Crystal, System, Theory, Remark, Result
an In dangling bond (backed by two P and one O) near the interface of Al2O3 on In-terminated InP(001), "0.3 Å into the InP from interface 2, the lower cation-terminated (001) face of InP against Al2O3", hybrid DFT (HSE06), one site in one model; one charge is only metastable; this method failed its lab check on Si and SiC, "0/-1 CTL relative to the InP VBM 1.57 eV; trap depth below the InP conduction band edge, 0/-1 transition -0.24 eV; trap energy ET − EV for the 0/-1 transition, with respect to the a-Al2O3 valence band 2.87 eV; EC − Et (0/-1, a-Al2O3) 2.56 eV"
P_In near the interface of HfO2 on InP(001) with In termination, "3.6 Å into the InP from interface 1, the upper cation-terminated (001) face of InP against HfO2, at a site bonded to 4 P", DFT (r2SCAN), one site in one model; a metastable level in HSE06; includes a wider rearrangement of the stack; its depth differs with its charge; the same calculation in HSE06 missed its lab check, +1/0 CTL relative to the InP VBM 0.61 eV